Calculated properties

## pristine C54 TiSi2(001), surface Ti atom (bonded to 8 Si, and to C of the adsorbate; 0.1 Å below the adsorbate-free surface's top heavy atom; one of 2 alike) beside intact adsorbed CF, coverage 0.64 × 10¹⁴ cm⁻²
r2SCAN on r2SCAN+rVV10 geometries results
remark: the thin slab distorts; the surface is metastable, as it has a lower form; at best metastable, as a reacted form is lower
Bader charge of Ti (ground state): 1.26 e
Bader charge of Ti (with the core hole, counting its charge): 0.86 e
range of the initial-state Ti 2p3/2 shifts over the like atoms (highest less lowest): 0.13 eV